First-principles data

r2SCAN meta-GGA gives rhombohedral NaSr15Ir8Ta8O48(10-11) (space group No. 146) a surface energy per unit area of 1.68 J/m². r2SCAN meta-GGA predicts that orthorhombic Ruddlesden–Popper La4Ni3O10(131) (space group No. 64) has a surface energy per unit area of 1.32 J/m². r2SCAN meta-GGA predicts that tetragonal Ir5B2P(001) (space group No. 140) has a surface energy per unit area of 1.08 J/m². r2SCAN meta-GGA predicts that orthorhombic KB3CN2(100) (space group No. 38) (remark: may be polar) has a surface energy per unit area of 0.66 J/m². r2SCAN meta-GGA predicts that the (101) surface of Sr12Ge3SiO8 (space group P42/nmc) (remark: may be polar) has a surface energy per unit area of 0.68 J/m². DFT-LDA predicts that tetragonal TiPt5Si(112) (space group No. 123) has a surface energy per unit area of 2.08 J/m². r2SCAN meta-GGA predicts that the (111) surface of Hf3Co4Be7Si (space group Fm-3m) has a surface energy per unit area of 2.48 J/m². r2SCAN meta-GGA predicts that the (100) surface of Sr12PbBi5PtSc5O36 (space group P1) (remark: may be polar) has a surface energy per unit area of 1.29 J/m². r2SCAN meta-GGA gives the (11-20) surface of Hf6Rh7As3Te4 (space group R3) (remark: may be polar) a surface energy per unit area of 1.42 J/m². r2SCAN meta-GGA gives monoclinic LiTiTa3N5(152) (space group No. 5) a surface energy per unit area of 2.32 J/m². r2SCAN meta-GGA predicts that hexagonal Ru8B3(10-11) (space group No. 194) has a surface energy per unit area of 3.08 J/m². r2SCAN+rVV10 predicts that orthorhombic MgZn2TeSe2(010) (space group No. 36) has a surface energy per unit area of 0.46 J/m².